First-principles data

formula	space group	theory	remark	net magnetic moment μ [μ_B/atom]
monoclinic Ca₅Si₂N₆	C2/c, #15	DFT (r2SCAN)	-	0.00
tetragonal Zr₂Pb	I4/mmm, #139	DFT (r2SCAN)	-	0.00
wurtsalt ZnZrN₂	-	HSE06+D3	-	0.00
rhombohedral Be₂(PO₄)I	R3̄, #148	DFT (r2SCAN)	-	0.00
Li2HfN2	P-3m1	DFT (r2SCAN)	-	0.00
BaAgBi	P63/mmc	DFT (PBE)	-	0.00
tetragonal LaIrAs	I4₁md, #109	DFT (r2SCAN)	-	0.00
tetragonal RbAlGe	P4/nmm, #129	DFT (r2SCAN)	-	0.00
rhombohedral YZnAsO	R3̄m, #166	DFT (r2SCAN)	-	0.00
AgCoS2	R3m	r2SCAN+rVV10	-	0.00
orthorhombic TiFeSi	Ima2, #46	BEEF-vdW	the magnetic order is undecided	0.04
rhombohedral Hf₄Zn₂C₃	R3̄m, #166	DFT (PBEsol)	-	0.00